C$_7$H$_9$NO$_2$S (P1) (2 GPa) was studied in rev-vdW-DF2 (remark: doubtful), where its harmonic mean of the directional hole effective masses equals 2.553 m_0.